First-principles data

rutile lead dioxide, W on the Pb site (W$_\text{Pb}$), 1 in 8 / r2SCAN+rVV10 / substitutional energy -5.07 eV